{"compound": "O vacancy near the interface of SiO2 on Si0.25Ge0.75(001) at its own lattice constant", "system": "3.1 Å from interface 1 in a-SiO2, coordinated by 2 Si", "method": "DFT-HSE06", "remark": "one site in one model; one charge is only metastable; not converged with the cell's size; this method missed its lab check", "(+2/+1) charge transition level above the VBM of Si0.25Ge0.75 [eV]": -0.70, "E_CBM(Si0.25Ge0.75) − ε(+2/+1) [eV]": 1.53, "+2/+1 trap level above the valence band edge of amorphous SiO2 [eV]": 3.65, "(+2/+1) charge transition level below the CBM of amorphous SiO2 [eV]": 3.82, "(+2/0) charge transition level above the VBM of Si0.25Ge0.75 [eV]": -1.67, "E_CBM(Si0.25Ge0.75) − ε(+2/0) [eV]": 2.50}